Computed values

L11 PdAg (R-3m) | r²SCAN | plasma frequency: 6.41 eV | square root of the mean-square Fermi velocity: 7.10 ×10⁵ m/s | product of electrical resistivity ρ and carrier mean free path λ: 9.52 ×10⁻¹⁶ Ω m² | minimum unscreened plasma frequency: 5.95 eV | maximum plasma frequency: 6.64 eV | ρλ product along the best axis: 8.18 ×10⁻¹⁶ Ω m²
cubic AlCrF<sub>6</sub> (No. 225) | HSE | calculated E<sub>g</sub>^dir: 5.43 eV